Formula	Symmetry	Case	Functional	Mean Fermi velocity v$_{F}$ [×10⁵ m/s]
Lu$_{7}$Pd$_{2}$Te$_{2}$	Imm2, no. 44	r2SCAN cell and atomic positions, with b > c > a	HSE	3.28